First-principles data

PdTe2O5 (space group C2/c) by r²SCAN+rVV10 → vibrational free energy (50 K) 61 meV/atom, vibrational free energy (100 K) 58 meV/atom, vibrational free energy (200 K) 46 meV/atom, vibrational free energy (298 K) 26 meV/atom, vibrational free energy (600 K) -73 meV/atom, vibrational free energy (1000 K) -260 meV/atom
CaSn2F6 (space group C2/c) by r²SCAN → vibrational free energy (50 K) 41 meV/atom, vibrational free energy (100 K) 37 meV/atom, vibrational free energy (200 K) 21 meV/atom, vibrational free energy (298 K) -4 meV/atom, vibrational free energy (600 K) -124 meV/atom, vibrational free energy (1000 K) -342 meV/atom
C-type Sm2O3 by r²SCAN → vibrational free energy (50 K) 54 meV/atom, vibrational free energy (100 K) 52 meV/atom, vibrational free energy (200 K) 41 meV/atom, vibrational free energy (298 K) 21 meV/atom, vibrational free energy (600 K) -78 meV/atom, vibrational free energy (1000 K) -266 meV/atom
monoclinic CoGe (space group C2/m) by r²SCAN → vibrational free energy (50 K) 36 meV/atom, vibrational free energy (100 K) 34 meV/atom, vibrational free energy (200 K) 19 meV/atom, vibrational free energy (298 K) -7 meV/atom, vibrational free energy (600 K) -127 meV/atom, vibrational free energy (1000 K) -346 meV/atom